Computed values

| Formula | Space group | System | Functional | Remark | Result |
|---|---|---|---|---|---|
| M-yttrium tantalate | C2/c | C-for-O substitution (3-fold site), 6.25% C | r²SCAN+rVV10 | - | net spin moment of the cell 2 μB; largest spin moment on one atom 1.047 μB |
| trigonal Na2ThAs2 | P-3m1 | neutral vacant Th site, 45-atom cell | r²SCAN+D4 | - | net spin moment of the cell 3.998 μB; largest spin moment on one atom 0.358 μB |
| orthorhombic Sr3CaFe4O12 | Amm2 | neutral vacant O site (site 5 of 5), 40-atom cell | HISS | - | net spin moment of the cell 34 μB; largest spin moment on one atom 3.897 μB |
| trigonal In5AlAs6 | P31m | neutral vacant In site (site 1 of 2), 36-atom cell | r²SCAN+D3(BJ)-ATM | doubtful | net spin moment of the cell 0.500 μB; largest spin moment on one atom 0.079 μB |
| hexagonal LaCuO2 | P6_3/mmc | Ni-for-Cu substitution, 1 in 8 | PBEsol | - | net spin moment of the cell 1 μB; largest spin moment on one atom 0.832 μB |
| trigonal Ga2B4As3Sb3 | P3m1 | neutral vacant As site (next to 1 B), 36-atom cell | PBEsol+SOC | doubtful | net spin moment of the cell 1 μB |
| tetragonal Cd2OSe | I-42d | Ag-for-Cd substitution, 1 in 16 | r²SCAN+D3(BJ) | - | net spin moment of the cell 1 μB; largest spin moment on one atom 0.223 μB |
| orthorhombic In5AlP4Sb2 | Pmm2 | neutral Sb-on-In antisite defect (next to 3 P and 1 Sb), 24-atom cell | DD-PBE0 | - | net spin moment of the cell 0.000 μB; largest spin moment on one atom 0.000 μB |
| hexagonal Ba4Ta2O9 | P6_3/m | Hf-for-Ta substitution, 1 in 4 | r2SCAN | - | net spin moment of the cell 1 μB; largest spin moment on one atom 0.189 μB |
| rhombohedral Na2AgTlF6 | R3 | Pb-for-Tl substitution, 1 in 4 | r²SCAN+rVV10 | - | net spin moment of the cell 1 μB; largest spin moment on one atom 0.211 μB |
| orthorhombic Ca2AsH | Cmcm | neutral vacant As site, 32-atom cell | optB88-vdW | doubtful | net spin moment of the cell 0.003 μB; largest spin moment on one atom 0.001 μB |
| rhombohedral InGaZnO4 (IGZO) | R3m | Nb-for-Ga substitution, 1 in 4 | r2SCAN | doubtful: the moment doesn't fit the electron count, so bands are partly filled on this k-mesh | net spin moment of the cell 1.306 μB; largest spin moment on one atom 0.655 μB |
| monoclinic CoP2O7 | C2 | neutral Co-on-P antisite defect, 30-atom cell | BEEF-vdW | - | net spin moment of the cell 9 μB; largest spin moment on one atom 2.323 μB |
| orthorhombic RaBiO2I | Cmcm | Te-for-I substitution, 1 in 8 | r2SCAN | - | net spin moment of the cell 1 μB |
| α-lithium oxide | - | Ge-for-O substitution, 1 in 16 | PBEsol+SOC | - | net spin moment of the cell 1.981 μB; largest spin moment on one atom 0.662 μB; largest orbital moment on one atom, in size 0.248 μB |
| monoclinic MoOCl3 (molybdenum oxytrichloride) | C2 | N-for-O substitution, 1 in 6 | rVV10 | - | net spin moment of the cell 5 μB |
| tetragonal Cu2CdGeTe4 | I-42m | Mo-for-Cd substitution, 1 in 5 | r²SCAN+rVV10 | doubtful: the moment doesn't fit the electron count, so bands are partly filled on this k-mesh | net spin moment of the cell 1.5 μB; largest spin moment on one atom 1.108 μB |
| tetragonal Sr3AlO4F | I4/mcm | La-for-Sr substitution (10-fold site), 1 in 12 | r2SCAN | doubtful: the moment doesn't fit the electron count, so bands are partly filled on this k-mesh | net spin moment of the cell 0.889 μB; largest spin moment on one atom 0.363 μB |
| chalcopyrite copper aluminum disulfide | - | Ti-for-Al substitution, 1 in 8 | r2SCAN | - | net spin moment of the cell 1 μB; largest spin moment on one atom 0.831 μB |
| orthorhombic Mg2CdS2Se | Cmc2_1 | Sb-for-Mg substitution, 1 in 12 | r2SCAN | - | net spin moment of the cell 1 μB; largest spin moment on one atom 0.343 μB |
| trigonal InAl5As3Sb3 | P3m1 | neutral Al-on-Sb antisite defect (site 3 of 3), 36-atom cell | LDA | doubtful: the moment doesn't fit the electron count, so bands are partly filled on this k-mesh | net spin moment of the cell 0.665 μB; largest spin moment on one atom 0.058 μB |
| triclinic Ga4Al3As7 | P1 | Pb-for-Al substitution (site 2 of 2), 1 in 6 | r²SCAN+rVV10 | doubtful: the moment doesn't fit the electron count, so bands are partly filled on this k-mesh | net spin moment of the cell 0.815 μB; largest spin moment on one atom 0.094 μB |
| ilmenite NiTiO3 | R-3 | Sc substituting for Ni, 12.5% Sc | HSE06 | not the ground state | net spin moment of the cell 13 μB; largest spin moment on one atom 1.732 μB |
| Li3TaSSe3 | R3m | Cl substituting for Se, 1 in 12 | PBEsol | - | net spin moment of the cell 1 μB; largest spin moment on one atom 0.381 μB |